{"compound": "amorphous Si3N4 with 4.3 NH2 and 4.3 NH per nm²", "system": "F atom (bonded to Si of the surface; the lower in binding energy of 2 such) of reacted F2 (split into 2 × F (on Si)), coverage 0.86 per nm²", "method": "r2SCAN on r2SCAN+rVV10 geometries", "remark": "one small patch, and a learned potential made the glass; the surface is metastable, as it has a lower form; other products may be lower", "Bader charge of F (ground state) [e]": -0.86, "Bader charge of F (with the core hole, counting its charge) [e]": -0.05, "adsorbate's gain of Bader electrons with the core hole (which overstates the charge transfer)": 0.18}
{"compound": "a-SiO2 with a surface OH coverage of 4.1 per nm²", "system": "bis(acetylacetonato)dicarbonylruthenium adsorbed on a full inhibitor layer of (dimethylamino)trimethylsilane (bound by SiMe3(NMe2) + H* → SiC3H9* + C2H7N; 2.8 per nm²), less one molecule per cell,, A = 1.45 nm², P = 10 Pa", "method": "transition-state theory on ωB97M-V//r2SCAN+rVV10", "remark": "not checked against measurements; crowded by its periodic images; one patch of a glass that a learned potential made; the slab has a lower form; with estimated vibrations", "log10 of the equilibrium fractional coverage by the intact molecule, ignoring reactions (250 °C)": -7.6}
{"compound": "gaseous BMe(OH)", "system": "name: hydroxo(methyl)boron", "method": "binary-encounter-Bethe (BEB) theory on Hartree-Fock orbitals with an ωB97M-V threshold", "remark": "not checked against measurements", "total electron-impact ionization cross section at 8 eV [Å²]": 0.0549, "total electron-impact ionization cross section at 10 eV [Å²]": 0.328, "total electron-impact ionization cross section at 12 eV [Å²]": 0.570, "total electron-impact ionization cross section at 15 eV [Å²]": 0.928, "total electron-impact ionization cross section at 20 eV [Å²]": 2.27, "total electron-impact ionization cross section at 30 eV [Å²]": 4.36}
{"compound": "Mo_W defect in a free-standing 2H-WS2 monolayer", "method": "HSE06", "most stable charge with Fermi level in mid gap [e]": 0.00, "only stable charge [e]": 0.00}
{"compound": "bare Si(100), with buckled dimers (p(2×2))", "system": "S atom (bonded to O and 2 Cl) of intact adsorbed SOCl2, coverage 0.85 per nm²", "method": "PBEsol ΔSCF on r2SCAN+rVV10 geometries", "remark": "not checked against measurements; at best metastable, as a reacted form is lower; a bond of the surface opens; less sure, as electrons probably drifted into a level that the hole pulls down", "core-level S 2p3/2 binding-energy shift (relative to S bonded to O and 2 Cl in gaseous SOCl2) [eV]": -5.84}
{"compound": "asymmetric (-5 -3 4)/(-3 2 1) boundary between θ-CuAl2 grains misoriented by 31° with carbon in interstitial boundary sites", "system": "MLFF-screened site, rank 68 out of 95 counting from the most stable, areal solute concentration 0.91 atoms/nm²", "method": "PBEsol + Landauer transport", "remark": "the same calculation in r2SCAN missed its lab check on pure metals' clean boundaries; it moved off that site as it relaxed", "specific resistance added to the clean boundary's [fΩ m²]": 0.113, "specific resistance [fΩ m²]": 1.04, "mean electron reflection probability (incident from the (-5 -3 4) grain) [%]": 51.3, "mean electron reflection probability (incident from the (-3 2 1) grain) [%]": 49.8, "Landauer conductance per area [×10¹⁵ S/m²]": 0.4842}
{"compound": "heavily doped SiGe (F-43m) with 3.12% substitution of Si by Tl ([Tl] = 7.3×10²⁰ cm⁻³)", "system": "ordered alloy, neutral dopants in a periodic supercell, undoped r2SCAN lattice parameters, without SOC", "method": "r2SCAN", "remark": "not checked against measurements", "Fermi level below the valence band edge (undoped host with as many holes in jellium) [eV]": 0.295}
{"compound": "amorphous In-Ga-Zn oxide (In:Ga:Zn = 2:1:1)", "system": "In atom (bonded to 6 O at 2.10 to 2.37 Å), defect-free, quenched sample 5", "method": "r2SCAN with semicore states", "remark": "such values missed their lab check, which had only other elements; a learned potential made the glass", "quadrupole coupling C_Q of ¹¹⁵In [MHz]": -232}
{"compound": "GSFE-curve midpoint (u/b = 0.5, b = 1/6[11-2]) on (111) in random fcc Ir0.5Rh0.5", "system": "no solute redistribution", "method": "r2SCAN", "remark": "rough", "expansion normal to the fault [Å]": 0.06}
{"compound": "a-Al2O3 with a surface OH coverage of 7.2 per nm²", "system": "reaction O-H* + Mo(PhEt)2 → O-Mo(PhEt)(PhEt·H)* (Mo(PhEt)2 = bis(ethylbenzene)molybdenum) at a full inhibitor layer of (dimethylamino)trimethylsilane (bound by SiMe3(NMe2) + H* → SiC3H9* + C2H7N; 2.7 per nm²), less one molecule per cell,, 1.11 nm² supercell", "method": "r2SCAN+rVV10", "remark": "not checked against measurements; crowded by its periodic images; one patch of a glass that a learned potential made; the slab has a lower form", "activation barrier (from the adsorbed state) [eV]": 1.72}
{"compound": "deprotonation of [Cr(OH)(H2O)5]²⁺ in water to give [Cr(OH)2(H2O)4]⁺ and H⁺", "method": "r2SCAN-D4/SMD//B3LYP-D4 with no outer waters and a literature proton hydration energy", "remark": "the same calculation in ωB97M-V/SMD missed its lab check; the method's mean absolute error on like measurements is 4.0 log units", "pKa at 25 °C": 0.6}
{"compound": "Mo(110), with half a layer of O in threefold hollows (2×1)", "system": "surface Mo atom (bonded to 2 O and 10 Mo, and to N of the adsorbate; 1.1 Å below the adsorbate-free surface's top heavy atom) beside intact adsorbed Zr(NMe2)4, coverage 0.89 per nm²", "method": "PBEsol ΔSCF on r2SCAN+rVV10 geometries", "remark": "its lab check passed, but had no case like this; partly dissociated, with a bond stretched by over 18%", "core-level Mo 3d5/2 binding energy (from the Fermi level, calibrated to one measured line) [eV]": 228.34, "core-level Mo 3d5/2 binding-energy shift (relative to the substrate's own line) [eV]": 0.44}
{"compound": "gas-phase reaction TaF4Br → TaF3Br + F", "method": "a collision-limit estimate on ωB97M(2)//PBE0-D3(BJ)", "remark": "not checked against measurements", "log10 of an upper bound on the high-pressure rate constant in s⁻¹ (200 °C)": -44.5, "log10 of an upper bound on the high-pressure rate constant in s⁻¹ (300 °C)": -33.6, "log10 of an upper bound on the high-pressure rate constant in s⁻¹ (400 °C)": -26.0}
{"compound": "an isolated pair of neutral Kr and Os atoms", "system": "lowest electronic state found, spin-unrestricted", "method": "scalar-relativistic r2SCAN", "expectation value of S² (0.8 Å apart)": 0.00, "expectation value of S² (0.9 Å apart)": 0.00, "expectation value of S² (1 Å apart)": 2.01, "expectation value of S² (1.1 Å apart)": 2.01, "expectation value of S² (1.2 Å apart)": 2.01, "expectation value of S² (1.3 Å apart)": 2.01}
{"compound": "PH(ads) → H(ads) + P(ads) on δ-Ni2Si(100) (Ni-terminated, cell axes b < a < c)", "method": "harmonic transition-state theory on RPBE//rev-vdW-DF2", "remark": "the surface itself rearranges", "log10 of the backward rate constant in s⁻¹ (300 °C, per site at unit coverages)": 8.1}
{"compound": "HfO2 in the tetragonal P42/nmc structure with Ca replacing 3.12% of the cations, charge-balanced by vacancies on 1.56% of the O sites", "system": "epitaxially strained to the (111) plane of the polar phase at +1% biaxial strain, in its own lowest-energy orientation, single Hf31CaO63 SQS", "method": "r2SCAN", "remark": "the same calculation in r2SCAN+rVV10 missed its lab check; the tetragonal cell is distorted, and is tetragonal only on average", "mean static permittivity (at fixed strain)": 27.6, "static permittivity normal to the film (at fixed strain, with its fourfold axis at about 55° to the film's normal)": 26.3, "lowest principal static permittivity (at fixed strain)": 20.6, "middle principal static permittivity (at fixed strain)": 29.3, "highest principal static permittivity (at fixed strain)": 32.9}
{"compound": "a free-standing (101) film of 8 cation layers cut from polar orthorhombic (Pca21) Hf0.5Zr0.5O2", "system": "polar axis c, Hf and Zr in alternate planes, in-plane lattice relaxed, with areas as cut, with 1 × (OH⁻ added on the positive face and H⁺ added on the negative face) per 37 Å² cell", "method": "PBEsol on r2SCAN+rVV10 geometries", "remark": "not checked against measurements; sensitive to the arrangement of H", "vacuum level at the polarization's positive face minus that at its negative face [eV]": -0.07}
{"compound": "Si2ON2", "space_group": "Cmc21, #36", "system": "Sn substitutional on Si", "method": "DD-RSH-CAM", "remark": "this charge state isn't settled", "distance from the Sn atom to its nearest neighbour, N (charge -4) [Å]": 2.17, "displacement of the Sn atom from the lattice site (charge -4) [Å]": 1.50}
{"compound": "gaseous NHF2", "system": "name: difluoroamine", "method": "binary-encounter-Bethe (BEB) theory on Hartree-Fock orbitals with an ωB97M-V threshold", "remark": "not checked against measurements", "peak total electron-impact ionization cross section [Å²]": 4.02, "electron energy at the peak of the ionization cross section [eV]": 116}
{"compound": "hydroxylated monoclinic ZrO2(-111), with 4.5 bridging OH per nm²", "system": "surface O atom (bonded to 3 Zr, and to Ru of the adsorbate; 1.0 Å below the adsorbate-free surface's top heavy atom) beside intact adsorbed RuO4, coverage 0.75 per nm²", "method": "HSE06 ΔSCF on r2SCAN+rVV10 geometries", "remark": "its lab check passed, but had no case like this; a bond of the surface opens", "core-level O 1s binding energy (from the vacuum level of the adsorbate-free surface, calibrated to one measured line) [eV]": 534.71, "core-level O 1s binding-energy shift (relative to the substrate's own line) [eV]": 0.08}
{"compound": "InGaZnO4 quenched into the amorphous state at 3 K ps⁻¹", "system": "Zn atom (bonded to 4 O at 1.91 to 1.98 Å), defect-free, melt-quenched sample 3", "method": "r2SCAN with semicore states", "remark": "such values missed their lab check; a learned potential made the glass", "quadrupole coupling C_Q of ⁶⁷Zn [MHz]": -17.2}
{"compound": "the reaction Al(Me-amd)(CH3)2* → Al(CH3)2* + Me-amd* on Al/Ni-terminated NiAl(110)", "system": "Me-amd: N,N'-dimethylacetamidinate", "method": "RPBE//rev-vdW-DF2", "energy of the transition state relative to the gas-phase reactant [eV]": 0.71}
{"compound": "SiHI surface species on a Mo3Si(110) slab with silicon termination", "method": "rev-vdW-DF2", "net Bader charge on the adsorbate [e]": -0.17, "work function change on adsorption (one adsorbate per 1.35 nm²) [eV]": -0.03, "highest harmonic wavenumber of the adsorbate [cm-1]": 2091}
{"compound": "O on Se's site in free-standing monolayer 2H-MoSe2", "method": "rev-vdW-DF2", "remark": "a lower bound, as the guest's own compounds aren't counted; not checked against measurements", "formation energy when neutral (Mo-rich, with O from O2 gas) [eV]": -2.57, "formation energy when neutral (Se-rich, with O from O2 gas) [eV]": -1.64}
{"compound": "IrAl(110) slab with one Hf atom substituted at the Ir site 2.3 Å below its Al/Ir-terminated surface", "method": "r2SCAN+rVV10 on rescaled rev-vdW-DF2 geometries", "remark": "the same calculation in rev-vdW-DF2 missed its lab check on pure metals", "substitution energy (Hf taken from solid Hf, Ir returned to solid Ir) [eV]": 0.69, "segregation energy (from the like site 4.4 Å deep, negative if this site is favored) [eV]": -1.58}
{"compound": "isolated neutral Pd–Pb diatomic system", "system": "head-on impact, CM-frame energies, lowest electronic state obtained", "method": "scalar-relativistic r2SCAN", "remark": "not checked against measurements; lacks spin-orbit coupling, which matters here", "distance of closest approach (at 1 eV) [Å]": 1.968, "distance of closest approach (at 3 eV) [Å]": 1.892, "distance of closest approach (at 10 eV) [Å]": 1.737, "distance of closest approach (at 30 eV) [Å]": 1.534, "distance of closest approach (at 100 eV) [Å]": 1.267}
{"compound": "amorphous In-Ga-Zn oxide (In:Ga:Zn = 1:3:6)", "system": "O atom (bonded to 1 In, 1 Ga and 2 Zn; 3.76 Å from the defect) at interstitial H (charge -1; as a hydroxyl; nearest metals Ga at 2.3 Å, Zn at 2.4 Å, Zn at 2.7 Å, Zn at 2.8 Å and In at 3.0 Å)", "method": "LAK on r2SCAN geometries", "remark": "such values missed their lab check; a learned potential made the glass; metals trap two of the electrons, and in HSE06 such forms are almost never as stable as charge +1; the sign means little, as η is near 1", "quadrupole coupling C_Q of ¹⁷O [MHz]": 1.44}
{"compound": "vacancy-compensated La-doped Pca2₁ Hf0.5Zr0.5O2, La on 6.25% of cation sites and vacancies on 1.56% of O sites", "system": "(001) growth plane, -3% biaxial strain, disorder represented by a single quasi-random Hf15Zr15La2O63 supercell", "method": "r2SCAN+rVV10", "density [g/cm³]": 8.417, "effective polar phonon frequency [cm-1]": 316}
{"compound": "180° domain wall on the (100) plane in tetragonal PbTi0.500Zr0.500O3", "system": "one random 180-site configuration", "method": "HSE06 on r2SCAN+rVV10 geometries", "remark": "not checked against measurements; the walls aren't all flat", "wall energy [mJ/m²]": 133}
{"compound": "hydrogenated amorphous silicon carbonitride (a-SiCN:H, 21 at.% H, Si46N32C26H28 cell)", "system": "one HF molecule, guest in the most stable position of one cell, its centre 2.26 Å from the nearest atom of the empty glass, nearest guest–host pair H–N at 1.64 Å", "method": "r2SCAN on r2SCAN+rVV10 geometries", "remark": "not checked against measurements; the glass is a bond-switching model; for the intact gas, which may also react with the glass", "solution energy (from the free gas, negative if bound) [eV]": -0.55}
{"compound": "amorphous In-Zn oxide (In:Zn = 1:2)", "system": "interstitial H (charge 0; as H on metal; nearest metals Zn at 2.2 Å, In at 2.5 Å, In at 2.6 Å, In at 2.9 Å and Zn at 3.0 Å)", "method": "r2SCAN", "remark": "not checked against measurements; a learned potential made the glass; the structure isn't a minimum in HSE06; this form is never the stable one in HSE06", "standard deviation of the whole ESR pattern from In, Ga and H hyperfine splittings [mT]": 26.1, "standard deviation of the whole ESR pattern from In, Ga and H hyperfine splittings (without the nucleus that adds most) [mT]": 15.3, "participation ratio of the spin (as a share of a cell of about 160 atoms)": 0.026}
{"compound": "one additional F atom incorporated in an amorphous Ti42Si8N50 matrix", "system": "averaged over the simulated samples", "method": "r2SCAN", "remark": "not checked against measurements; a learned potential made the glass", "zero-point correction to the activation energy of permeation (from F2 gas) [eV]": 0.02}